Cl-covered Si(001)-2×1, reaction GeCl2(g) + Cl* → GeCl3* (insertion in a surface bond) at a surface Ge atom next to Si, 2.36 nm² cell by r2SCAN+rVV10 -> ΔZPE (adsorbed reactants → transition state) 0.00 eV, ΔE$_{ZPE}$ of the TS, referenced to infinitely separated reactants 0.01 eV, zero-point vibrational energy (ZPVE) correction to the adsorption energy prior to reaction 0.01 eV, zero-point correction to the reaction energy (from the separated reactants to the product) 0.04 eV
Be + Cd system (two neutral atoms in free space), lowest electronic state found, relative to the separated-atom limit by scalar-relativistic r2SCAN (remark: not checked against measurements) -> interaction energy ΔE$_{int}$ at 2.6 Å -0.127 eV
gas-phase reaction Ni(CO)3(SMe2) → Ni(CO)3 + Me2S by CCSD(T)//PBE0-D3(BJ) -> ΔH$_{diss}$(298 K) of the bond 94.5 kJ/mol
the gas-phase reaction ZrPh(OMe)3 → Zr(OMe)3 + Ph by a collision-limit estimate on ωB97M(2)//PBE0-D3(BJ) (remark: not checked against measurements) -> log10 of the upper limit to the high-pressure-limit rate constant (s⁻¹) at 200 °C -18.5, log10 of the upper limit to the high-pressure-limit rate constant (s⁻¹) at 300 °C -11.8, log10 of the upper limit to the high-pressure-limit rate constant (s⁻¹) at 400 °C -7.1
amorphous mixed oxide of indium, gallium and zinc in the atomic proportions 1:4:1, Ga atom (bonded to 4 O; 3.74 Å from the defect) at an O vacancy holding one H (charge -1; as H on metal; the missing O was bonded to 1 In and 2 Ga; nearest metals Ga at 1.4 Å, In at 1.9 Å, Ga at 2.1 Å, In at 3.4 Å and Ga at 3.5 Å) by r2SCAN (remark: such values missed their lab check; a learned potential made the glass; metals trap two of the electrons, and in HSE06 such forms are almost never as stable as charge +1) -> C_Q(⁷¹Ga) -15.9 MHz, asymmetry parameter η of the electric field gradient tensor 0.61
amorphous mixed oxide of indium, gallium and zinc in the atomic proportions 1:3:2, Ga atom (neighbours O at 1.79, 1.82, 1.85 and 1.89 Å; nearest metal Ga at 3.08 Å; 3.15 Å from the defect) at interstitial H (charge 0; as H on metal; nearest metals Zn at 1.8 Å, Ga at 2.4 Å, Ga at 2.6 Å, Ga at 3.1 Å and Ga at 3.3 Å) by r2SCAN (remark: a learned potential made the glass; this form is never the stable one in HSE06) -> site-projected s spin magnetisation (PAW sphere) -0.001 electrons, spin-up minus spin-down p occupancy of the atom's PAW sphere -0.001 electrons, n$_d$↑ − n$_d$↓ in the atom's PAW sphere 0.002 electrons
amorphous Si3N4 with 4.3 NH2 and 4.3 NH per nm², reaction N-H* + MoCl5 → N-MoCl4* + HCl at a full inhibitor layer of 1,2-ethanedithiol (bound by ethanedithiol + NH2* → C2H5S2* + NH3; 3.4 per nm²), 1.16 nm² cell by optB88-vdW//r2SCAN+rVV10 (remark: not checked against measurements; its edge-sharing tetrahedra may be unusually reactive; one patch of a glass that a learned potential made; the reference layer relaxed to a lower form; the slab has a lower form) -> E$_{TS}$ − E(separated reactants) 1.03 eV, E$_a$ from the adsorbed state 2.21 eV, ΔE$_{TS}$ = E$_{TS}$(with inhibitor) − E$_{TS}$(without inhibitor), best site on each surface 2.05 eV, adsorbed-product state energy with respect to the isolated reactants -0.07 eV, overall reaction energy, separated reactants to separated products -0.24 eV
SiH$_4$ on unpassivated C54-TiSi$_2$(001), non-dissociative adsorption, θ = 0.64 nm⁻² by optB88-vdW (remark: not checked against measurements; the slab relaxes otherwise than in r2SCAN+rVV10; the thin slab distorts; the surface is metastable, as it has a lower form) -> adsorption energy (negative if bound) -0.98 eV